At the r2SCAN meta-GGA level, a free-standing 5.05 nm thick (110) film of RhAl (Pm-3m) (24 atomic layers, 300 K, current along [001], by projection on atomic spheres) shows a share of the ballistic conductance carried by surface states (over 75% of their weight within 5 Å of the surface) of 12 %.